Calculations on interstitial Ge near the interface of HfO2/SiO2 on Si0.75Ge0.25(001) strained to Si (7.0 Å into the Si0.75Ge0.25 from interface 4, the lower (001) face of Si0.75Ge0.25 against SiO2, bonded to 2 Ge + 4 Si at charge +2, bonded to 3 Si at charge -2) with HSE06 (remark: one site in one model; this method missed its lab check) yield a vertical trap level above E_V of Si₀.₇₅Ge₀.₂₅, charge state 0 → -1 of 0.99 eV, a reorganisation energy released in charge state -1 after vertical charge transition from 0 of 0.10 eV, a vertical trap level above E_V of Si₀.₇₅Ge₀.₂₅, charge state -1 → 0 of 0.78 eV, a reorganisation energy released in charge state 0 after vertical charge transition from -1 of 0.11 eV and a mass-weighted distortion ΔQ (0/-1) of 2.6 amu^½ Å.
With rev-vdW-DF2, we obtain for the reaction Ni(dmap)2* → Ni(dmap)* + dmap* on Ni/Si-terminated NiSi(111) precovered with 1.3 dmap per nm² (1.54 nm² cell, dmap: 1-dimethylamino-2-propoxide) (remark: an earlier saddle may be higher) a transition-state Ni–O bond length for the bond being broken of 2.76 angstrom, an imaginary frequency of the transition state (magnitude, rigid slab) of 71 1/cm, a Bader charge on the adsorbate in the transition state (net) of -1.78 e and a ZPE(TS) − ZPE(reactant state) of 0.01 eV.
Calculations on the reaction O-H* + SiH3(NiPr2) → O-SiH3* + HNiPr2 (first ligand exchange) on monoclinic HfO₂(1̄11), hydroxylated with 2.3 nm⁻² terminal OH, 2.3 nm⁻² bridging OH and 2.3 nm⁻² H₂O (1.31 nm² simulation cell) with rev-vdW-DF2//r2SCAN+rVV10 (remark: r2SCAN+rVV10 missed its lab check on barriers; a higher saddle may lie on the way; the by-product is still bonded) yield a backward barrier from the adsorbed products of 0.76 eV.
With HSE06-D3(BJ)//r2SCAN+rVV10, we obtain for the reaction BH2* + H* → BH* + H2(g) (elimination from an adsorbed fragment; the group's H leaves with the other site's H) at two bonded surface atoms (Ge-BH2 and Ge-H) on otherwise H-covered Si(110) (1.25 nm² cell) (remark: not checked against measurements) an energy of reaction including desorption of the gaseous product of 1.71 eV.
Calculations on Si dangling-bond defect backed by Ge, O and Si, one each, near the interface of HfO₂/SiO₂ on Si₀.₅Ge₀.₅(001) strained to Si (0.4 Å into the Si0.5Ge0.5 from interface 4, the lower (001) face of Si0.5Ge0.5 against SiO2, total charge 0, reaction: Si-H + HF → Si-F + H2) with r2SCAN (remark: one path at one site in one model; only H's modes are counted; not checked against measurements) yield a ΔE_ZPE‡ (forward, H) of -0.140 eV, a zero-point energy contribution to the forward reaction barrier for deuterium of -0.099 eV, a zero-point contribution to the barrier of the back reaction with hydrogen of -0.019 eV, a ΔE_ZPE,rev (D) of -0.013 eV, a ZPE(final state) − ZPE(initial state), H isotope of -0.122 eV and a ZPE correction to the reaction energy (D) of -0.086 eV.
Calculations on the reaction Ti(N(CH3)2)4* → Ti(CH3NCH2)(N(CH3)2)3* + H* on Si-terminated C54-TiSi2(111) precovered with 3.9 N(CH3)2 per nm² (periodic surface cell of 1.82 square nanometres) with RPBE//rev-vdW-DF2 (remark: the search may have missed a lower arrangement of the layer; it binds differently on the clean surface) yield a ΔΔE_TS (covered − clean, each vs. gas phase) of 0.42 eV.
With RPBE//rev-vdW-DF2, we obtain for atomic N adsorbed on Ir(111) precovered with 2.5 Me-amd per nm² (1.61 nm² cell, Me-amd: N,N'-dimethylacetamidinate) (remark: the same calculation in rev-vdW-DF2 missed its lab check on clean surfaces) a ΔE_form (ref. NH₃(g) and H₂(g)) of 0.73 eV.
Calculations on chromium substituting for lanthanum in A-type La₂O₃ (spin-polarized, total moment 2 μB at charge state +1 and 3 μB at charge state 0) with HSE06 (remark: the host also self-traps holes; from an extrapolated curve; such barriers missed their lab check, and real ones can be far lower) yield a classical hole capture barrier at charge 0 from the configuration coordinate diagram of 0.27 eV.